First-principles data

With PBE, we obtain for the (10-10) surface of CoAl (R-3m) (5.5 Å thick film) a mean distance to the nearest neighbour of 2.399 Å, a distance between the film's outermost nuclei of 4.697 Å and a shortest distance between two atoms of 2.351 Å.

Calculations on the (110) surface of CuBS2 (I-42d) (7.1 Å thick film) with PBE yield a mean distance to the nearest neighbour of 1.981 Å, a distance between the film's outermost nuclei of 6.381 Å and a shortest distance between two atoms of 1.800 Å.

Calculations on the (111) surface of VPt3 (Pm-3m) (11.3 Å film) with PBE yield a mean distance to the nearest neighbour of 2.672 Å, a distance between the film's outermost nuclei of 9.050 Å and a shortest distance between two atoms of 2.599 Å.

Calculations on the (110) surface of CuIn4 (Ccce) (11.0 Å thick film) with PBEsol yield a mean distance to the nearest neighbour of 2.661 Å, a distance between the film's outermost nuclei of 9.830 Å and a shortest distance between two atoms of 2.615 Å.

Calculations on the (111) surface of cubic Ag2O (Pn-3m) (5.4 Å thick film) with PBEsol yield a mean distance to the nearest neighbour of 2.045 Å, a distance between the film's outermost nuclei of 4.171 Å and a shortest distance between two atoms of 2.017 Å.

With LDA, we obtain for the (0001) surface of MoRu3 (P6_3/mmc) (10.7 Å thick film) a mean distance to the nearest neighbour of 2.568 Å, a distance between the film's outermost nuclei of 8.416 Å and a shortest distance between two atoms of 2.519 Å.

Calculations on the (111) surface of L12 MnNi3 (Pm-3m) (6.2 Å thick film) with PBE yield a mean distance to the nearest neighbour of 2.493 Å, a distance between the film's outermost nuclei of 4.224 Å and a shortest distance between two atoms of 2.486 Å.

With PBEsol, we obtain for the (111) surface of alpha′-Ag3In (Pm-3m) (9.6 Å thick film) a mean distance to the nearest neighbour of 2.900 Å, a distance between the film's outermost nuclei of 7.640 Å and a shortest distance between two atoms of 2.888 Å.

Calculations on a two-dimensional crystal of ordered GeS0.5Se0.5 (Pmc2_1) (4L) with rVV10 yield a mean distance to the nearest neighbour of 2.515 Å, a height between the outermost atoms of 19.14 Å and a mean spacing of the layers of 5.500 Å.

Calculations on the (001) surface of Ru2Rh (C2/c) (4.2 Å thick film) with LDA yield a mean distance to the nearest neighbour of 2.490 Å, a distance between the film's outermost nuclei of 2.118 Å and a shortest distance between two atoms of 2.458 Å.

With PBE, we obtain for the (11-20) surface of BaCd2SbBi (P3m1) (4.9 Å thick film) a mean distance to the nearest neighbour of 3.016 Å, a distance between the film's outermost nuclei of 3.143 Å and a shortest distance between two atoms of 2.856 Å.

With PBEsol, we obtain for the (110) surface of rock-salt ScN (Fm-3m) (4.7 Å film) a mean distance to the nearest neighbour of 2.178 Å, a distance between the film's outermost nuclei of 3.030 Å and a shortest distance between two atoms of 2.168 Å.

With PBEsol, we obtain for the (001) surface of Pt (3.9 Å thick film) a mean distance to the nearest neighbour of 2.703 Å, a distance between the film's outermost nuclei of 1.863 Å and a shortest distance between two atoms of 2.703 Å.

Calculations on the (10-10) surface of hexagonal close-packed Ti (10.1 Å thick film) with PBEsol yield a mean distance to the nearest neighbour of 2.807 Å, a distance between the film's outermost nuclei of 8.228 Å and a shortest distance between two atoms of 2.797 Å.

With PBEsol, we obtain for the (100) surface of ordered K0.6Na0.4Cl (Immm) (8.3 Å thick film) a mean distance to the nearest neighbour of 2.815 Å, a distance between the film's outermost nuclei of 6.622 Å and a shortest distance between two atoms of 2.627 Å.

Calculations on the (100) surface of Zn5S4Te (I-4m2) (4.0 Å film) with PBE yield a mean distance to the nearest neighbour of 2.300 Å, a distance between the film's outermost nuclei of 3.623 Å and a shortest distance between two atoms of 2.261 Å.

Calculations on the (001) surface of PtSn4 (Ccce) (6.4 Å film) with PBEsol yield a mean distance to the nearest neighbour of 2.642 Å, a distance between the film's outermost nuclei of 5.051 Å and a shortest distance between two atoms of 2.617 Å.

With PBEsol, we obtain for the (10-10) surface of NbCrGe (P-62m) (17.4 Å thick film) (remark: doubtful) a mean distance to the nearest neighbour of 2.494 Å, a distance between the film's outermost nuclei of 15.82 Å and a shortest distance between two atoms of 2.358 Å.

With r2SCAN, we obtain for the (111) surface of vacancy-ordered double perovskite Rb2SnBr6 (Fm-3m) (18.4 Å film) a mean distance to the nearest neighbour of 2.865 Å, a distance between the film's outermost nuclei of 15.46 Å and a shortest distance between two atoms of 2.611 Å.

With r2SCAN, we obtain for the (010) surface of PdNiGe2 (Pmc2_1) (6.0 Å thick film) a mean distance to the nearest neighbour of 2.418 Å, a distance between the film's outermost nuclei of 4.807 Å and a shortest distance between two atoms of 2.408 Å.

With PBE, we obtain for a (0001) film of Fe3Co2 (about 8 Å thick ({111} on the underlying cubic axes), with Ni for the outermost Co) a mean distance to the nearest neighbour of 2.383 Å, a height between the outermost atoms of 7.054 Å and a distance from a replaced site to the nearest atom of the rest of the film of 2.305 Å.

Calculations on a two-dimensional crystal of SnGe3N2Br2 with PBE yield a mean distance to the nearest neighbour of 2.206 Å, a height between the outermost atoms of 8.065 Å, a lattice constant a of 3.565 Å, a lattice constant b of 4.476 Å, a mean distance from Sn to its nearest neighbour of 2.225 Å and a mean distance from Ge to its nearest neighbour of 2.016 Å.

Calculations on the (110) surface of LiRuGa2 (Fm-3m) (4.3 Å thick film) with PBE yield a mean distance to the nearest neighbour of 2.563 Å, a distance between the film's outermost nuclei of 2.827 Å and a shortest distance between two atoms of 2.490 Å.

Calculations on the (10-10) surface of HfN (P6_3/mmc) (8.1 Å thick film) with PBEsol yield a mean distance to the nearest neighbour of 2.195 Å, a distance between the film's outermost nuclei of 6.774 Å and a shortest distance between two atoms of 2.161 Å.

With PBE, we obtain for the (100) surface of Co2HfSi2 (I4/mmm) (5.6 Å film) a mean distance to the nearest neighbour of 2.338 Å, a distance between the film's outermost nuclei of 4.049 Å and a shortest distance between two atoms of 2.187 Å.

With PBE, we obtain for the (010) surface of Mg2ZnSi3N6 (Cm) (13.8 Å film) a mean distance to the nearest neighbour of 1.779 Å, a distance between the film's outermost nuclei of 13.14 Å and a shortest distance between two atoms of 1.639 Å.

With PBEsol, we obtain for the (0001) surface of beta-Si3N4 (P6_3/m) (5.8 Å thick film) a mean distance to the nearest neighbour of 1.665 Å, a distance between the film's outermost nuclei of 4.837 Å and a shortest distance between two atoms of 1.614 Å.

Calculations on the (100) surface of PdNiSi2 (Pmn2_1) (10.2 Å thick film) with PBEsol yield a mean distance to the nearest neighbour of 2.296 Å, a distance between the film's outermost nuclei of 8.385 Å and a shortest distance between two atoms of 2.202 Å.

Calculations on a two-dimensional crystal of TiSnSSe3 (Cm) (1L) with PBE+D3(BJ) yield a mean distance to the nearest neighbour of 2.542 Å, a height between the outermost atoms of 3.179 Å, a lattice constant a of 3.566 Å and a lattice constant b of 6.507 Å.

With PBEsol, we obtain for the (100) surface of Ga2Ta3 (P4/mbm) (6.8 Å thick film) a mean distance to the nearest neighbour of 2.595 Å, a distance between the film's outermost nuclei of 5.621 Å and a shortest distance between two atoms of 2.553 Å.

Calculations on the (110) surface of InSb (9.4 Å thick film) with PBE yield a mean distance to the nearest neighbour of 2.858 Å, a distance between the film's outermost nuclei of 7.665 Å and a shortest distance between two atoms of 2.846 Å.

Calculations on the (001) surface of Mg2Ag5 (C2/m) (6.6 Å film) with PBE yield a mean distance to the nearest neighbour of 2.843 Å, a distance between the film's outermost nuclei of 5.329 Å and a shortest distance between two atoms of 2.826 Å.